r2SCAN run on BaCuPt (P-6m2), substitutional Au on the Pt site (Au_Pt), 1 in 8 finished: N(E) within ~0.4 eV of EF = 0.385 states/eV per atom
r2SCAN run on AsLaZr (P4/nmm) finished: N(E) within ~0.4 eV of EF = 0.797 states/eV per atom
MS-B86bl run on Al2FeRu (Fm-3m), substitutional Ge on the Al site (Ge_Al), 1 in 16 (remark: doubtful: the cells may differ in a second way, such as a distortion that only some of them made, so their differences needn't come from the stated change) finished: N(E) within ~0.4 eV of EF = 0.385 states/eV per atom, spin polarization ratio near the Fermi energy = -24.16 %, total magnetic moment per cell = 7.96 μB, largest local magnetic moment (spin contribution) = 1.979 μB
HSE06 run on LaRhPdSi2 (I-4m2), neutral Si interstitial, 25-atom cell finished: N(E) within ~0.4 eV of EF = 0.383 states/eV per atom
HSE06 run on BaSrMg2In6 (C222) finished: N(E) within ~0.4 eV of EF = 0.252 states/eV per atom, Hill shear modulus = 28.77 GPa, isotropic Young's modulus in the Voigt–Reuss–Hill (VRH) scheme = 69.37 GPa, largest normal-mode wavenumber at the simulation cell's Brillouin-zone center = 209.0 cm⁻¹, VRH Poisson's ratio = 0.205, longitudinal wave velocity of the polycrystalline aggregate = 3.744 km/s
LDA run on ordered In0.5Al0.5P0.5Sb0.5 (P3m1), substitutional Bi on the Sb site (Bi_Sb), 11.1% Bi finished: N(E) within ~0.4 eV of EF = 0.141 states/eV per atom
r2SCAN run on Ba6Bi3O2 (I4/mmm), neutral O vacancy, 33-atom cell finished: N(E) within ~0.4 eV of EF = 0.463 states/eV per atom
PBEsol run on Fe2Ni3PdPt2 (P4mm) finished: N(E) within ~0.4 eV of EF = 0.971 states/eV per atom, spin polarization ratio near the Fermi energy = -56.47 %, largest local magnetic moment (spin contribution) = 3.129 μB